First-principles data

Crystal  Space group  Case  Functional  Remark  Result
SrIr2In9  P6/mmm  neutral In-on-Ir antisite, 36-atom cell, from the pure elements  N12  doubtful: it includes the strain energy of another functional's geometry  E_f 2.0 eV
HfTaNb  I4mm  (100) surface plane, 8.4 Å thick layer  HSE  -  DOS near EF (about ±0.2 eV) 0.863 states/eV per atom